Computed values

| Formula | Theory | Remark | Thermodynamic threshold energy at 0 K [eV] |
|---|---|---|---|
| gas-phase ion-pair formation e⁻ + La(NH2)(NEtMe)2 → La(NH2)(NEtMe)⁺ + NEtMe⁻ + e⁻ | ωB97M-V//ωB97X-D3(BJ) | not checked against measurements | 7.51 |